DFT results

Task: estimate the DFT (r2SCAN) result for AgBr<sub>4</sub>Cu<sub>2</sub> (No. 82).
Answer: density 4.886 g/cm³, mean distance to the nearest neighbour 2.448 Å, lattice constant a 5.866 Å, lattice constant c 10.96 Å and mean distance from the Br site to its 3 nearest neighbours 2.499 Å